{"formula": "clean (10-10) surface of ruthenium", "case": "recoil ejection of Ru from the surface, single trajectory, 11.24 eV given to the Ru atom on top of the slab (8 Ru-Ru bonds to the surface), directed 25° off the outward normal along a random unobstructed azimuth, 0.92 nm² lateral cell, 0 K", "xc": "r²SCAN molecular dynamics", "instantaneous restoring force experienced by Ru at time 128.13 fs [eV/Å]": 1.05, "instantaneous restoring force experienced by Ru at time 162.59 fs [eV/Å]": 0.60, "instantaneous restoring force experienced by Ru at time 201.72 fs [eV/Å]": 0.33}